the Ga2AlAs2Sb (11-20) surface (space group P3m1, No. 156) (10.3-Å-thick slab) was studied in HSE, where its ionization potential (IP) equals 5.27 eV.

Within GGA-PBEsol, a (0001) surface slab of aluminum (~12 Å thick, outermost Al replaced by In) is found to have a density of electronic states g(E) within roughly 0.2 eV on either side of the Fermi level of 0.471 states/eV per atom.

ScInGaN3 (space group P3m1, No. 156) was studied in GGA-PBEsol, where its electron effective mass m* equals 0.37 m_0.

AlGaAs2 (space group P4/mmm) was studied in r²SCAN+D3(BJ), where its V/N equals 18.3 Å^3/atom.

Within GGA-PBE, a (11-20) surface slab of titanium (~9 Å thick, outermost Ti replaced by Al) is found to have a density of electronic states g(E) within roughly 0.2 eV on either side of the Fermi level of 1.350 states/eV per atom.

Within SCAN, rocksalt cesium chloride (space group Fm-3m, No. 225) is found to have a calculated E_g of 5.50 eV. When CsCl (CsCl type, Pm-3m) is measured, the band gap is 8.3 eV (mostly low-temperature values).

Within SevenNet-0 (machine-learned potential), GaAlAsSb (space group R3m, No. 160) is found to have a c44 of 18.91 GPa, a Poisson's ratio (Hill) of 0.320, a Vickers hardness predicted by an empirical model of 3.044 GPa, a polycrystalline longitudinal elastic wave velocity v_l of 4.103 km/s, an aggregate shear-wave velocity V_S of 2.114 km/s and a Debye temperature derived from elastic moduli of 234.9 K.

Within PBE+D3(BJ), a neutral H interstitial defect in NbWS3Se (space group P3m1, No. 156) (simulation box of 24 atoms) is found to have a largest displacement of a host atom of 0.040 Å.